DFT results

Crystal  System  Method  Remark  Result
(0001) surface of wurtzite CoO bearing 5.7 bridging OH groups per square nanometre, representing cobalt native oxide  MoCl5 adsorbed on a full inhibitor layer of 3-hexyne (bound by hexyne + H* → C6H11*; 2.8 per nm²), slab cell with a surface area of 1.40 nm²  optB88-vdW//r2SCAN+rVV10  not checked against measurements; the adsorbed precursor is ionized, so this holds only at about one per cell; this method nearly closes the oxide's gap  molecular adsorption energy (negative if bound) -1.25 eV
bare Ru(0001)  tetrakis(dimethylamido)hafnium adsorbed on a full inhibitor layer of 1,3-diisopropylimidazol-2-ylidene (bound by IiPr → C9H15N2* + ½ H2; 1.9 per nm²), 1.57 nm² cell, gas at 10 Pa  transition-state theory on rev-vdW-DF2//r2SCAN+rVV10  not checked against measurements; with estimated vibrations  common logarithm of the fraction of sites occupied by the intact molecule at equilibrium at 250 °C, disregarding reactions -10.0
HfO2(-111) (monoclinic, hydroxylated, terminal OH 2.3/nm², bridging OH 2.3/nm²)  reaction MoO2Cl2 → MoO2Cl* + Cl* at a full inhibitor layer of (dimethylamino)trimethylsilane (bound by SiMe3(NMe2) + H* → SiC3H9* + C2H7N; 3.1 per nm²), slab cell with a surface area of 1.31 nm²  rev-vdW-DF2//r2SCAN+rVV10  not checked against measurements; in the adsorbed product the ligand only bridges to the surface  reaction energy from the separated reactants to the adsorbed products -0.20 eV
bare W(110)  reaction MoO2Cl2 → MoOCl2* + O* at a full inhibitor layer of ethanol (bound by EtOH → C2H5O* + ½ H2; 6.7 per nm²), less one molecule per cell,, 1.48 nm² cell, gas at 10 Pa  transition-state theory on r2SCAN+rVV10  not checked against measurements; from a constrained structure, not a true saddle; other bonds change too; the reference layer relaxed to a lower form; the top may be a constrained point on the way into the layer; the top of the way in, as none of the reaction's own was located; with estimated vibrations  log10 of the rate constant of the reverse reaction in s⁻¹ at 400 °C -11.2
pristine TiN(100)  reaction [C2H5O]* + Mo(cht)(CO)3 → [C2H5O]Mo(cht)(CO)2* + CO (Mo(cht)(CO)3 = tricarbonyl(cycloheptatriene)molybdenum) at a full inhibitor layer of ethanol (bound by EtOH → C2H5O* + ½ H2; 6.7 per nm²), slab cell with a surface area of 1.78 nm²  optB88-vdW//r2SCAN+rVV10  not checked against measurements; from a constrained structure, not a true saddle  TS energy relative to separated reactants 4.27 eV
α-cristobalite SiO2(101) with 4.9 single silanols per nm²  reaction O-H* + HfCp(NMe2)3 → O-Hf(NMe2)3* + CpH (with further changes of bonds; HfCp(NMe2)3 = (cyclopentadienyl)tris(dimethylamido)hafnium), 1.63 nm² cell  HSE06-D3(BJ)//r2SCAN+rVV10  not checked against measurements; other bonds change too; the gaseous product is hardly bound there  reaction energy from the separated reactants to the adsorbed products -1.52 eV
bare Cu(111)  reaction [C6H6N]* + Ru(acac)2(CO)2 → acac* + [C6H6N]Ru(acac)(CO)2 (Ru(acac)2(CO)2 = bis(acetylacetonato)dicarbonylruthenium) at a full inhibitor layer of aniline (bound by aniline → C6H6N* + ½ H2; 5.4 per nm²), less one molecule per cell,, 1.48 nm² cell  r2SCAN+rVV10  not checked against measurements; a surface atom is drawn up, over an unknown barrier; an inhibitor lifts off the surface, over an unknown barrier; from a constrained structure, not a true saddle  TS energy relative to separated reactants 2.65 eV; reaction barrier from the adsorbed state 3.22 eV
Si0.5Ge0.5(100), with OH on each dimer's Si and H on its Ge, on alternate sides of the row  reaction O-H* + Ru(tmm)(CO)3 → O-Ru(CO)3(tmm·H)* (Ru(tmm)(CO)3 = tricarbonyl(trimethylenemethane)ruthenium), 1.22 nm² cell  r2SCAN+rVV10  this method missed its lab check on barriers; a lower path may exist; one random arrangement of the alloy; the saddle covers only part of the step; the saddle may be that of another motion  reaction barrier from the adsorbed state 1.01 eV; TS energy relative to separated reactants 0.38 eV